Relaxed structures from a DFT study of Al(CH3)3F adsorbed on Al-terminated Al3Ta(110) precovered with 8.6 C per nm²

They can include metastable forms and reference structures, such as a clean host or a free molecule. Learned potentials proposed many of the starting structures, and made any amorphous part.

A slab (Al67C15FH9Ta18), relaxed in rev-vdW-DF2 with the first 48 atoms held:
110
Lattice="10.8783 0 0 -2.7196 12.8247 0 0 0 27.5" pbc="T T F"
Al 1.36 2.138 6
Al 4.079 2.138 6
Al 6.799 2.138 6
Al 9.518 2.138 6
Al -1.36 6.412 6
Al 1.36 6.412 6
Al 4.079 6.412 6
Al 6.799 6.412 6
Al -1.36 10.687 6
Al 1.36 10.687 6
Al 4.079 10.687 6
Al 6.799 10.687 6
Al 0 0 7.36
Ta 2.72 0 7.36
Al 5.439 0 7.36
Ta 8.159 0 7.36
Ta 0 4.275 7.36
Al 2.72 4.275 7.36
Ta 5.439 4.275 7.36
Al 8.159 4.275 7.36
Al 0 8.55 7.36
Ta 2.72 8.55 7.36
Al 5.439 8.55 7.36
Ta 8.159 8.55 7.36
Al 1.36 2.138 8.72
Al 4.079 2.138 8.72
Al 6.799 2.138 8.72
Al 9.518 2.138 8.72
Al -1.36 6.412 8.72
Al 1.36 6.412 8.72
Al 4.079 6.412 8.72
Al 6.799 6.412 8.72
Al -1.36 10.687 8.72
Al 1.36 10.687 8.72
Al 4.079 10.687 8.72
Al 6.799 10.687 8.72
Ta 0 0 10.079
Al 2.72 0 10.079
Ta 5.439 0 10.079
Al 8.159 0 10.079
Al 0 4.275 10.079
Ta 2.72 4.275 10.079
Al 5.439 4.275 10.079
Ta 8.159 4.275 10.079
Ta 0 8.55 10.079
Al 2.72 8.55 10.079
Ta 5.439 8.55 10.079
Al 8.159 8.55 10.079
Al 4.022 2.113 11.246
Al 1.237 2.123 11.266
Al 6.751 2.109 11.305
Al 9.46 2.087 11.302
Al 4.083 10.692 11.331
Al 1.385 6.324 11.528
Al 4.07 6.394 11.501
Al -1.339 6.463 11.527
Al -1.366 10.757 11.493
Al 6.816 10.763 11.481
Al 6.843 6.334 11.553
Al 1.368 10.843 11.592
Ta 2.557 0.324 12.706
Ta 2.611 8.61 12.748
Ta 8.049 0.097 12.829
Al 2.649 3.691 12.849
Al 8.064 3.898 12.826
Ta 0.002 4.11 12.844
Ta 5.399 4.069 12.848
Al 5.255 8.732 12.827
Ta 8.136 8.534 12.891
Al 10.785 0.197 13.021
Al 5.332 0.44 13.031
Al -0.048 8.88 12.99
C 1.257 2.176 13.349
C 6.609 2.299 13.38
C 4.145 7.114 13.508
C 1.537 5.272 13.564
C 6.895 5.435 13.59
C -1.214 7.201 13.596
C 1.788 10.175 13.769
Al 3.794 10.859 13.964
C 9.34 0.87 14.274
Al 0.656 6.829 14.34
C 6.651 8.698 14.275
Al -1.584 10.998 14.291
C 9.38 3.806 14.411
Al 3.309 5.608 14.411
Al 5.886 6.891 14.444
Al 6.675 10.733 14.353
C 3.976 3.716 14.461
Al 8.68 5.729 14.531
C 3.96 0.654 14.564
Al 0.834 11.55 14.827
Al -0.159 2.238 14.932
Al 7.99 2.239 14.935
Al 2.573 2.109 14.999
Al 5.305 2.219 15.062
F 8.45 6.146 16.309
C 0.42 6.95 16.362
H -0.299 7.793 16.366
H 0.042 5.933 16.574
H 1.278 7.176 17.006
H 8.529 9.166 17.116
Al 9.337 6.812 17.752
C 8.692 8.623 18.062
H -0.9 4.437 18.506
H 7.728 8.608 18.598
H -1.487 9.218 18.669
C 9.666 5.365 19.012
H 8.757 5.132 19.591
H -0.427 5.627 19.738

A slab (Al67C15FH9Ta18), relaxed in rev-vdW-DF2 with the first 48 atoms held:
110
Lattice="10.8783 0 0 -2.7196 12.8247 0 0 0 27.5" pbc="T T F"
Al 1.36 2.138 6
Al 4.079 2.138 6
Al 6.799 2.138 6
Al 9.518 2.138 6
Al -1.36 6.412 6
Al 1.36 6.412 6
Al 4.079 6.412 6
Al 6.799 6.412 6
Al -1.36 10.687 6
Al 1.36 10.687 6
Al 4.079 10.687 6
Al 6.799 10.687 6
Al 0 0 7.36
Ta 2.72 0 7.36
Al 5.439 0 7.36
Ta 8.159 0 7.36
Ta 0 4.275 7.36
Al 2.72 4.275 7.36
Ta 5.439 4.275 7.36
Al 8.159 4.275 7.36
Al 0 8.55 7.36
Ta 2.72 8.55 7.36
Al 5.439 8.55 7.36
Ta 8.159 8.55 7.36
Al 1.36 2.138 8.72
Al 4.079 2.138 8.72
Al 6.799 2.138 8.72
Al 9.518 2.138 8.72
Al -1.36 6.412 8.72
Al 1.36 6.412 8.72
Al 4.079 6.412 8.72
Al 6.799 6.412 8.72
Al -1.36 10.687 8.72
Al 1.36 10.687 8.72
Al 4.079 10.687 8.72
Al 6.799 10.687 8.72
Ta 0 0 10.079
Al 2.72 0 10.079
Ta 5.439 0 10.079
Al 8.159 0 10.079
Al 0 4.275 10.079
Ta 2.72 4.275 10.079
Al 5.439 4.275 10.079
Ta 8.159 4.275 10.079
Ta 0 8.55 10.079
Al 2.72 8.55 10.079
Ta 5.439 8.55 10.079
Al 8.159 8.55 10.079
Al 4.022 2.113 11.246
Al 1.237 2.123 11.266
Al 6.752 2.109 11.305
Al 9.46 2.087 11.302
Al 4.083 10.692 11.331
Al 1.385 6.324 11.527
Al 4.071 6.394 11.5
Al -1.339 6.463 11.527
Al -1.367 10.757 11.494
Al 6.815 10.763 11.481
Al 6.843 6.334 11.553
Al 1.368 10.843 11.592
Ta 2.557 0.324 12.706
Ta 2.61 8.61 12.749
Ta 8.049 0.097 12.829
Al 2.649 3.69 12.848
Al 8.064 3.898 12.826
Ta 0.002 4.109 12.843
Ta 5.399 4.069 12.847
Al 5.254 8.732 12.827
Ta 8.136 8.534 12.891
Al 10.785 0.194 13.021
Al 5.331 0.439 13.031
Al -0.049 8.883 12.994
C 1.257 2.176 13.348
C 6.609 2.299 13.381
C 4.145 7.114 13.508
C 1.538 5.272 13.56
C 6.895 5.435 13.59
C -1.214 7.201 13.596
C 1.788 10.176 13.769
Al 3.793 10.859 13.964
C 9.34 0.871 14.273
Al 0.656 6.827 14.338
C 6.651 8.698 14.274
Al -1.585 10.997 14.296
C 9.38 3.807 14.411
Al 3.309 5.608 14.41
Al 5.886 6.891 14.444
Al 6.674 10.732 14.355
C 3.976 3.716 14.461
Al 8.678 5.73 14.53
C 3.96 0.654 14.564
Al 0.833 11.55 14.828
Al -0.159 2.238 14.931
Al 7.99 2.24 14.934
Al 2.573 2.11 14.999
Al 5.305 2.22 15.062
F 8.445 6.142 16.308
C 0.418 6.906 16.364
H -0.311 7.738 16.39
H 0.054 5.875 16.532
H 1.276 7.118 17.011
H 8.591 9.083 17.363
Al 9.378 6.673 17.779
H -0.888 4.232 18.303
C 8.769 8.46 18.255
H 7.821 8.417 18.817
C 9.705 5.114 18.9
H -1.383 8.992 18.89
H 8.804 4.842 19.473
H -0.368 5.293 19.629

A slab (Al67C15FH9Ta18), relaxed in rev-vdW-DF2 with the first 48 atoms held:
110
Lattice="10.8783 0 0 -2.7196 12.8247 0 0 0 27.5" pbc="T T F"
Al 1.36 2.138 6
Al 4.079 2.138 6
Al 6.799 2.138 6
Al 9.518 2.138 6
Al -1.36 6.412 6
Al 1.36 6.412 6
Al 4.079 6.412 6
Al 6.799 6.412 6
Al -1.36 10.687 6
Al 1.36 10.687 6
Al 4.079 10.687 6
Al 6.799 10.687 6
Al 0 0 7.36
Ta 2.72 0 7.36
Al 5.439 0 7.36
Ta 8.159 0 7.36
Ta 0 4.275 7.36
Al 2.72 4.275 7.36
Ta 5.439 4.275 7.36
Al 8.159 4.275 7.36
Al 0 8.55 7.36
Ta 2.72 8.55 7.36
Al 5.439 8.55 7.36
Ta 8.159 8.55 7.36
Al 1.36 2.138 8.72
Al 4.079 2.138 8.72
Al 6.799 2.138 8.72
Al 9.518 2.138 8.72
Al -1.36 6.412 8.72
Al 1.36 6.412 8.72
Al 4.079 6.412 8.72
Al 6.799 6.412 8.72
Al -1.36 10.687 8.72
Al 1.36 10.687 8.72
Al 4.079 10.687 8.72
Al 6.799 10.687 8.72
Ta 0 0 10.079
Al 2.72 0 10.079
Ta 5.439 0 10.079
Al 8.159 0 10.079
Al 0 4.275 10.079
Ta 2.72 4.275 10.079
Al 5.439 4.275 10.079
Ta 8.159 4.275 10.079
Ta 0 8.55 10.079
Al 2.72 8.55 10.079
Ta 5.439 8.55 10.079
Al 8.159 8.55 10.079
Al 4.021 2.113 11.246
Al 1.237 2.123 11.266
Al 6.751 2.109 11.305
Al 9.46 2.087 11.302
Al 4.083 10.692 11.331
Al 1.385 6.324 11.527
Al 4.07 6.394 11.501
Al -1.339 6.463 11.527
Al -1.367 10.757 11.494
Al 6.815 10.763 11.482
Al 6.843 6.334 11.553
Al 1.368 10.843 11.592
Ta 2.557 0.324 12.706
Ta 2.61 8.61 12.749
Ta 8.049 0.098 12.828
Al 2.649 3.691 12.848
Al 8.064 3.898 12.826
Ta 0.002 4.11 12.844
Ta 5.399 4.069 12.847
Al 5.254 8.732 12.827
Ta 8.136 8.534 12.891
Al 10.785 0.195 13.021
Al 5.331 0.439 13.031
Al -0.049 8.882 12.993
C 1.257 2.176 13.348
C 6.609 2.299 13.38
C 4.145 7.114 13.508
C 1.537 5.273 13.562
C 6.895 5.435 13.589
C -1.214 7.201 13.596
C 1.788 10.176 13.769
Al 3.794 10.859 13.965
C 9.34 0.87 14.274
Al 0.655 6.828 14.34
C 6.651 8.698 14.275
Al -1.585 10.997 14.295
C 9.38 3.807 14.411
Al 3.309 5.608 14.41
Al 5.885 6.891 14.444
Al 6.674 10.732 14.355
C 3.975 3.716 14.461
Al 8.678 5.73 14.53
C 3.96 0.654 14.564
Al 0.833 11.55 14.827
Al -0.159 2.238 14.931
Al 7.99 2.24 14.934
Al 2.573 2.11 14.999
Al 5.304 2.22 15.062
F 8.444 6.144 16.307
C 0.414 6.922 16.364
H -0.312 7.756 16.381
H 0.048 5.895 16.547
H 1.272 7.14 17.012
H 8.563 9.111 17.288
Al 9.36 6.718 17.772
C 8.735 8.512 18.197
H -0.903 4.293 18.37
H 7.781 8.474 18.747
H -1.429 9.064 18.828
C 9.686 5.192 18.938
H 8.783 4.936 19.515
H -0.391 5.395 19.666
